Simulation summary

Calculations on tungsten nickel phosphide (WNi3P5) (Pmn2_1) with r2SCAN+rVV10 yield a V/N of 13 A^3/atom. Calculations on tantalum molybdenum carbide (TaMo2C2) (P-3m1) with r2SCAN meta-GGA yield a ρ_calc of 11.11 g/cm³, a cohesive energy (E_coh) of 7.24 eV/atom and a N(EF) of 0.225 per eV per atom. With HSE06 hybrid DFT, we obtain for AlSi5B23 (P1) a computed minimum vertical gap between the valence and conduction bands of 2.13 eV. With r2SCAN+rVV10, we obtain for ordered Hg0.5Zn0.5As2 (C2) a ρ_calc of 6.68 g/cm³ and a cohesive energy (E_coh) of 2.50 eV/atom. With r2SCAN+rVV10, we obtain for Be3Sb2P4 (I-4m2) an E_form of -0.2 eV/atom. With r2SCAN meta-GGA, we obtain for the (130) surface of tantalum niobium iron silicide (TaNb4Fe4Si4) (I4/m) a work function φ of 4.4 eV. Calculations on scandium tungsten copper carbide (ScWCu2C) (I4/mmm) with r2SCAN meta-GGA yield a V/N of 13 A^3/atom. Calculations on the (111) surface of A15 Nb3Si (Pm-3n) with r2SCAN meta-GGA yield an E_surf of 2.2 J/m^2. Calculations on holmium iridium boride (Ho2Ir6B) (Fm-3m) with r2SCAN meta-GGA yield a bulk modulus B0 of 246 GPa. With r2SCAN meta-GGA, we obtain for MgCo4Ni8Zn3 (Pm-3m) an E_form of 0.0 eV/atom. With DFT (PBEsol), we obtain for the (102) surface of lanthanum titanium nitride (LaTiN2) (P4/nmm) an E_surf of 1.3 J/m^2. With r2SCAN+rVV10, we obtain for zirconium tungsten oxide (Zr2WO7) (P2_1/c) an E_form of -3.2 eV/atom. Calculations on defect chalcopyrite CdGa2Se4 with r2SCAN+rVV10 yield a shear modulus of 21 GPa and an E-modulus of 55 GPa. Calculations on CrIr2Ag (P4/mmm) with r2SCAN meta-GGA yield a computed band gap of 0.0 eV. With r2SCAN+rVV10, we obtain for Ti2SnO5 (C2/c) an E_form of -2.9 eV/atom. Calculations on ZrTcZn4 (F-43m) with PBEsol+DMFT at 600 K with a fixed double counting, paramagnetic yield a gap in the paramagnetic DMFT spectral function of 0.0 eV, a m*/m_band (DMFT) of 1.10, a γ_DMFT per f.u. of 9.1 mJ/(mol K²), a max. local √⟨m_z²⟩ (DMFT) of 1.69 μB and a largest persistent on-site moment along one axis in the paramagnetic DMFT solution of 0.15 μB. With r2SCAN+U, we obtain for indium chromium oxide (In2CrO5) (Pnma) a bulk modulus B0 of 192 GPa. With r2SCAN meta-GGA, we obtain for osmium silicide (Os2Si) (Cmcm) a ρ_calc of 16.90 g/cm³, a cohesive energy (E_coh) of 7.12 eV/atom and a N(EF) of 0.517 per eV per atom. Calculations on BiGeRuO7 (C2) with r2SCAN+rVV10 (remark: the magnetic order is undecided) yield a site magnetic moment (max.) of 1.06 μB, a magnetization of 0.19 T and a magnitude of the spin polarization at the Fermi level of 100 %. With r2SCAN meta-GGA, we obtain for magnesium lead silicide (Mg6Pb2Si) (Immm) an E_form of -0.2 eV/atom. Calculations on HoMnPS (P-3m1) with r2SCAN+rVV10 (remark: 4f levels left out) yield a computed minimum vertical gap between the valence and conduction bands of 1.23 eV. Calculations on Cr4GaC2As (P63/mmc) with r2SCAN meta-GGA yield a bulk modulus B0 of 147 GPa. With r2SCAN+U+rVV10, we obtain for YFeAsO6 (P-1) an E_form of -2.2 eV/atom. With r2SCAN+rVV10, we obtain for gadolinium zirconium oxide (GdZrO4) (C2/m) a site magnetic moment (max.) of 6.82 μB, a magnetization of 0.00 T and a FM stabilisation energy against the most favourable competing order of -2 meV per magnetic atom. Calculations on MgMn4Ge3 (P4/nmm) with r2SCAN meta-GGA (remark: the magnetic order is undecided) yield a magnetic moment of 0.3 μ_B/atom. With r2SCAN meta-GGA, we obtain for PtGeO3 (C2/c) a ρ_calc of 9.90 g/cm³, an energy relative to competing phases of 82 meV/atom, a cohesive energy (E_coh) of 4.83 eV/atom and a N(EF) of 0.05 per eV per atom. Calculations on Li2SrNiCuN2 (Amm2) with a learned potential, on a structure that the potential relaxed and DFT didn't yield a MLIP-relaxed volume (no DFT relaxation) of 13.48 A^3/atom, a formation energy from a machine-learning potential on its own relaxed structure without DFT relaxation of -0.418 eV/atom and a MLIP energy above competing phases (MLIP-relaxed structure, no DFT relaxation) of 18 meV/atom. Calculations on cesium rhenium fluoride (Cs3ReF8) (I4/mmm) with r2SCAN meta-GGA yield a shear modulus of 13 GPa and an E-modulus of 34 GPa. Calculations on the (110) surface of NiPdO3 (Cmmm) with r2SCAN meta-GGA yield an E_surf of 1.1 J/m^2. With r2SCAN meta-GGA, we obtain for intermetallic Ir2MnSn (I-4m2) a magnetic moment of 0.0 μ_B/atom. Calculations on cobalt aluminum silicide (Co2Al2Si) (Pbcn) (no spin) with r2SCAN meta-GGA yield a ρ_calc of 5.35 g/cm³, a cohesive energy (E_coh) of 4.57 eV/atom and a N(EF) of 0.274 per eV per atom. With r2SCAN meta-GGA, we obtain for lutetium molybdenum oxide (Lu2MoO5) (P2/m) a magnetic moment of 0.0 μ_B/atom.